molybdenum tungsten telluride MoWTe4 in C2/m, #12, uniaxially strained by +2.4% along [010] | rev-vdW-DF2 | lattice parameter a: 28.67 Å | cell length b: 3.621 Å | c: 6.094 Å | density: 8.491 g cm⁻³ | average distance from each atom to its closest neighbor: 2.728 Å | shortest W nearest-neighbour distance: 2.728 Å
Cs3BrI2 in I4/mmm, #139 | PBEsol | lowest zone-centre optic mode frequency (negative when imaginary): 16.00 cm^-1 | direction-averaged optical dielectric constant: 2.800